We ran r2SCAN+rVV10 on rev-vdW-DF2 geometries on Mg (single atom) / free-standing pristine 1L 1H-TaS$_2$ (remark: not checked against measurements; noisy, as this method makes the sheet falsely magnetic) and found that its barrier to pass through the sheet from where it lands is 4.47 eV.

When the etch step F2(g) → F (on a further Si) + F (on the site's own Si), with the surface's Si-Si (the named bond) parted (the first reaction of F2 near the Si-Si back bond of (*O)(*Si)(*SiH)SiH; O inserted in one of its back bonds) on (2×1) Si(100) with one hydrogen atom chemisorbed on each atom of the surface dimers (1.18 nm² supercell) is calculated with r2SCAN+rVV10 (remark: its k-points omit Γ, so the gap may be too wide), the highest occupied level of the slab (before the step, relative to vacuum) is -5.34 eV and the lowest unoccupied level of the slab (before the step, relative to vacuum) is -3.49 eV.

We ran ωB97M-V//r2SCAN+rVV10 on (3-dimethylaminopropyl)dimethylindium adsorbed on bare amorphous InGaZnO4 (coverage 0.86 per nm², reacted: split into InC6H15N (on O) and CH3 (on In), 1 In-C bond opened) (remark: not checked against measurements; one small patch, and a learned potential made the glass; other products may be lower) and found that its reactive adsorption energy from the gas (negative if exothermic) is -2.73 eV.

When Mo(C$_6$H$_6$)(ads) on Si-terminated MoSi$_2$(112), tetragonal phase is calculated with optB88-vdW//rev-vdW-DF2 (remark: the same calculation in rev-vdW-DF2 missed its lab check), the formation energy (against Mo(s), CH4(g) and H2(g)) is 4.53 eV.